DFT results

tetragonal BiOCl (space group P4/nmm), Pb on Bi's site by r2SCAN+rVV10 with HSE06 band edges -> E(0/+1) - E_VBM 0.79 eV, E_CBM - E(0/+1) 2.79 eV, E(-1/0) - E_VBM 0.93 eV, E_CBM - E(-1/0) 2.65 eV
Mn5Co(110) (space group Cmmm), outermost layer Mn, subsurface Co and, on the other side, outermost layer Mn, subsurface Mn, Mn, Mn and Co by r2SCAN -> surface energy averaged over both terminations 2.04 J/m2, isotropic part of the mean tensile surface stress 1.0 N/m